initially bare Si0.5Ge0.5(100), with buckled dimers (p(2×2)), after adsorbing 13.1 F per nm², removal of one surface atom as GeF4(g), 1.23 nm² cell by r2SCAN+rVV10 (remark: not checked against measurements; a rebuilt layer, which a real surface needn't reach; an upper bound; one random arrangement of the alloy) -> E_removal (easiest site found, any ligands from the surface) 4.97 eV